Relaxed structures from a DFT study of Be on In's site next to S on P's site in InP (F-43m)

They can include metastable forms, forms that only their symmetry keeps from distorting, and reference structures, such as a clean host or a free molecule. Many lattices were held, and may come from another functional. Learned potentials proposed many of the starting structures, and made any amorphous part.

A supercell with the defect (1 Be, 31 In, 31 P and 1 S atoms), relaxed in r2SCAN:
64
Lattice="0 0 11.8134 0 11.8135 0 -11.8135 0 0" pbc="T T T"
In -5.904 -0.001 0.011
In -0.005 0.011 0.002
In -8.85 2.952 0.006
In -5.897 5.903 0.005
In 0 5.907 0
In -8.856 8.87 0.011
In -2.958 8.869 -0.001
P -10.305 1.462 1.5
P -4.425 1.477 1.479
P -7.358 4.401 1.507
P -1.475 4.429 1.478
P -10.332 7.383 1.482
P -4.439 7.411 1.499
P -7.379 10.339 1.485
P -1.5 10.355 1.5
In -8.776 0.038 3.013
In -5.916 2.882 3.025
In -11.804 2.954 2.953
In -8.851 5.902 2.955
In -2.955 5.916 2.953
In -5.876 8.939 3.008
In -0.004 8.869 2.953
In -3.021 11.802 3.017
P -1.481 1.481 4.426
P -10.305 4.407 4.446
P -4.426 4.427 4.43
P -7.358 7.395 4.431
P -1.496 7.412 4.442
P -10.324 10.364 4.426
P -7.204 1.301 4.604
P -4.597 10.504 4.585
Be -5.856 0.03 5.877
In -0.016 0.006 5.901
In -8.775 2.893 5.868
In -3.021 2.89 5.918
In -5.905 5.896 5.907
In -0.005 5.904 5.896
In -8.864 8.861 5.861
In -3.014 8.943 5.864
P -4.598 1.322 7.216
S -7.263 10.457 7.264
P -10.323 1.48 7.356
P -7.379 4.421 7.38
P -1.501 4.407 7.366
P -10.319 7.402 7.386
P -4.429 7.401 7.36
P -1.489 10.344 7.376
In -3.015 0.042 8.776
In -5.876 2.899 8.781
In -0.017 8.873 8.848
In -8.863 0.046 8.859
In -0.004 2.953 8.851
In -8.856 5.895 8.85
In -2.959 5.909 8.851
In -5.877 8.863 8.856
P -7.357 1.476 10.326
P -1.497 1.464 10.308
P -10.332 4.424 10.337
P -4.439 4.408 10.31
P -7.385 7.398 10.322
P -1.477 7.385 10.336
P -10.318 10.334 10.318
P -4.429 10.359 10.319
In -2.954 2.954 11.804

A supercell with the defect (1 Be, 31 In, 31 P and 1 S atoms), relaxed in HSE06:
64
Lattice="0 0 11.8134 0 11.8135 0 -11.8135 0 0" pbc="T T T"
In -5.905 -0.001 0.011
In -0.005 0.01 0.002
In -8.849 2.952 0.006
In -5.896 5.903 0.004
In 0 5.907 -0.001
In -8.855 8.869 0.011
In -2.959 8.869 0
P -10.304 1.461 1.499
P -4.426 1.477 1.479
P -7.358 4.402 1.506
P -1.475 4.429 1.477
P -10.333 7.384 1.482
P -4.439 7.411 1.499
P -7.378 10.339 1.486
P -1.501 10.355 1.5
In -8.776 0.036 3.013
In -5.916 2.882 3.024
In -11.802 2.953 2.953
In -8.851 5.902 2.955
In -2.953 5.916 2.954
In -5.875 8.939 3.009
In -0.005 8.869 2.953
In -3.021 11.804 3.018
P -1.481 1.481 4.426
P -10.305 4.407 4.445
P -4.426 4.427 4.429
P -7.359 7.395 4.431
P -1.497 7.413 4.443
P -10.324 10.363 4.427
P -7.206 1.304 4.602
P -4.597 10.505 4.585
Be -5.859 0.03 5.877
In -0.015 0.006 5.901
In -8.775 2.894 5.869
In -3.021 2.89 5.917
In -5.905 5.895 5.907
In -0.005 5.904 5.897
In -8.864 8.861 5.862
In -3.014 8.944 5.866
P -4.596 1.322 7.216
S -7.265 10.456 7.265
P -10.323 1.48 7.356
P -7.378 4.421 7.38
P -1.501 4.407 7.366
P -10.318 7.401 7.386
P -4.43 7.401 7.36
P -1.488 10.344 7.376
In -3.014 0.04 8.776
In -5.875 2.898 8.781
In -0.016 8.872 8.848
In -8.863 0.046 8.859
In -0.004 2.953 8.851
In -8.855 5.895 8.851
In -2.959 5.908 8.852
In -5.876 8.864 8.855
P -7.358 1.476 10.326
P -1.496 1.464 10.307
P -10.332 4.425 10.337
P -4.439 4.408 10.309
P -7.385 7.399 10.321
P -1.478 7.386 10.335
P -10.319 10.335 10.319
P -4.429 10.359 10.319
In -2.954 2.953 11.804

A supercell with the defect (1 Be, 31 In, 31 P and 1 S atoms), relaxed in PBEsol:
64
Lattice="0 0 11.8134 0 11.8135 0 -11.8135 0 0" pbc="T T T"
In -0.003 0.011 0.002
In -8.85 2.953 0.006
In -5.896 5.902 0.003
In 0 5.907 0
In -8.853 8.87 0.01
In -2.958 8.869 0
In -5.906 11.812 0.012
P -10.303 1.461 1.501
P -4.427 1.478 1.48
P -7.354 4.398 1.509
P -1.475 4.428 1.478
P -10.33 7.383 1.481
P -4.439 7.41 1.498
P -7.379 10.34 1.488
P -1.502 10.358 1.501
In -8.772 0.041 3.015
In -5.916 2.876 3.032
In -11.803 2.954 2.953
In -8.849 5.901 2.954
In -2.954 5.915 2.952
In -5.873 8.939 3.008
In -0.004 8.868 2.951
In -3.025 11.803 3.02
P -1.483 1.482 4.426
P -10.303 4.407 4.446
P -4.427 4.427 4.43
P -7.355 7.394 4.429
P -1.496 7.412 4.44
P -10.327 10.368 4.423
P -7.194 1.29 4.616
P -4.605 10.508 4.59
In -0.021 0.004 5.902
In -8.773 2.89 5.865
In -3.025 2.887 5.919
In -5.906 5.895 5.909
In -0.004 5.905 5.896
In -8.864 8.864 5.855
In -3.015 8.944 5.858
Be -5.879 11.81 5.91
P -4.605 1.316 7.212
S -7.252 10.47 7.25
P -10.327 1.483 7.352
P -7.38 4.419 7.38
P -1.503 4.407 7.364
P -10.318 7.404 7.385
P -4.427 7.402 7.357
P -1.494 10.344 7.376
In -3.015 0.048 8.777
In -5.874 2.898 8.78
In -8.855 5.897 8.848
In -0.017 8.874 8.847
In -8.864 0.051 8.857
In -0.005 2.955 8.851
In -2.959 5.91 8.852
In -5.874 8.869 8.852
P -7.356 1.478 10.327
P -1.495 1.466 10.308
P -10.331 4.426 10.336
P -4.439 4.408 10.308
P -7.384 7.4 10.318
P -1.476 7.386 10.335
P -10.316 10.334 10.317
P -4.426 10.363 10.32
In -2.954 2.954 11.804

A supercell with the defect (1 Be, 31 In, 31 P and 1 S atoms), relaxed in RPBE:
64
Lattice="0 0 11.8134 0 11.8135 0 -11.8135 0 0" pbc="T T T"
In -5.906 -0.001 0.013
In -0.003 0.011 0.003
In -8.849 2.953 0.006
In -5.897 5.904 0.003
In 0 5.908 -0.001
In -8.855 8.871 0.011
P -10.3 1.46 1.502
P -4.425 1.477 1.481
P -7.352 4.396 1.51
P -1.474 4.429 1.478
P -10.331 7.383 1.482
P -4.441 7.415 1.499
P -7.38 10.34 1.488
P -1.506 10.359 1.502
In -8.766 0.046 3.021
In -5.918 2.871 3.035
In -11.802 2.954 2.953
In -8.849 5.9 2.953
In -2.955 5.917 2.952
In -5.871 8.945 3.012
In -0.005 8.871 2.951
In -3.029 11.799 3.027
P -1.482 1.481 4.426
P -10.301 4.405 4.448
P -4.425 4.426 4.429
P -7.355 7.393 4.427
P -1.497 7.414 4.442
P -10.326 10.37 4.422
P -7.182 1.279 4.629
P -4.616 10.517 4.603
In -0.021 0.003 5.903
In -8.767 2.886 5.861
In -3.03 2.88 5.921
In -5.906 5.894 5.908
In -0.004 5.905 5.896
In -8.862 8.865 5.854
In -3.019 8.947 5.857
Be -5.882 11.807 5.913
P -4.616 1.302 7.203
S -7.242 10.482 7.238
P -10.326 1.484 7.35
P -7.379 4.418 7.381
P -1.506 4.405 7.361
P -10.315 7.405 7.385
P -4.428 7.401 7.357
P -1.494 10.342 7.377
In -3.018 0.05 8.773
In -5.87 2.894 8.775
In -0.005 2.956 8.848
In -8.854 5.896 8.849
In -5.875 8.872 8.849
In -0.017 8.874 8.846
In -8.862 0.053 8.855
In -2.959 5.911 8.85
P -7.354 1.479 10.327
P -1.496 1.464 10.306
P -10.331 4.425 10.336
P -4.441 4.407 10.306
P -7.384 7.403 10.317
P -1.476 7.386 10.335
P -10.315 10.336 10.315
P -4.427 10.364 10.319
In -2.954 2.954 11.803
In -2.959 8.871 11.81
